Computed values

With PBEsol, we obtain for the band of the antisymmetric N-H stretch of hydrogen-bonded NH2 bonded to Si (one mode per cell) at the reacting site after the step N-H* + MoCl5 → N-MoCl4* + HCl on (0001) surface of β-Si₃N₄ bearing 6.0 NH₂ and 6.0 NH per square nanometer (simulation cell of 1.5 nm²) (remark: not checked against measurements; the product may have lower forms) an infrared intensity per cell for polarization perpendicular to the surface of 30 km/mol.

With PBEsol, we obtain for the band of the rock of CH3 bonded to C (mixed with the bend of CH bonded to two C and Hf; the higher in wavenumber of 2 such; 3 modes per cell) at the reacting site after the step O-H* + Hf(MeCp)2Me(OMe) → O-Hf(MeCp)2(OMe)* + CH4 on SiO₂(101) (α-cristobalite, 4.9 single silanols/nm²) (simulation cell of 1.6 nm²) (remark: not checked against measurements; the product may have lower forms) an infrared intensity per cell for polarization perpendicular to the surface of 100 km/mol.

Calculations on the band of the symmetric C-H stretch of CH2 bonded to two C (mixed with the symmetric C-H stretch of CH2 bonded to C and Si; one mode per cell) at the reacting site after the step Si-H* + Si(nPr)(OMe)3 → Si-Si(nPr)(OMe)2* + MeOH on Si(100)-(2×1):H with one H bonded to each Si of every dimer (simulation cell of 1.2 nm²) with r2SCAN+rVV10 (remark: not checked against measurements; this method's intensities are noisy on Si and Ge, and weak ones by twofold or more; the product may have lower forms) yield an infrared intensity per cell for polarization perpendicular to the surface of 12 km/mol.

Calculations on the band of the torsion of OH bonded to Hf (3 modes per cell) on hydroxylated monoclinic HfO2(-111), with 2.3 terminal OH, 2.3 bridging OH and 2.3 H2O per nm² (1.3 nm² cell) with PBEsol (remark: not checked against measurements) yield an infrared intensity per cell for polarization perpendicular to the surface of 0.4 km/mol.

With PBEsol, we obtain for the band of the Ge-Cl stretch of Cl bonded to Ge (mixed with the motion of the slab's own bonds; 8 modes per cell) on Ge(100)-(2×1), with one Cl on each dimer atom (1.3 nm² cell) (remark: not checked against measurements; rough, from few k-points) a total in-plane IR intensity per cell (both components added) of 150 km/mol.

Calculations on the band of the Hf-O stretch of O bonded to C and Hf (one mode per cell) at the reacting site after the step O-H* + Hf(MeCp)2Me(OMe) → O-Hf(MeCp)2(OMe)* + CH4 on hydroxylated α-Al₂O₃(0001) surface with 15.3 bridging OH groups per nm² (simulation cell of 1.4 nm²) with PBEsol (remark: not checked against measurements; the product may have lower forms; less sure, as it couples to atoms that were held) yield an infrared intensity per cell for polarization perpendicular to the surface of 0.0 km/mol.

Calculations on the band of the antisymmetric N-H stretch of NH2 bonded to Al (one mode per cell) at the reacting site after the step N-H* + Hf(NEtMe)4 → N-Hf(NEtMe)3* + HNEtMe on AlN(101̄0) with 1 ML NH₂ atop surface Al and 1 ML H atop surface N (one per site) (simulation cell of 0.9 nm²) with PBEsol (remark: not checked against measurements; the product may have lower forms) yield an infrared intensity per cell for polarization perpendicular to the surface of 0.0 km/mol.